Calculated properties

* Ge2 Ni1 Ru1 (space group P4/mmm): DFT-PBE formation energy -0.11 eV/atom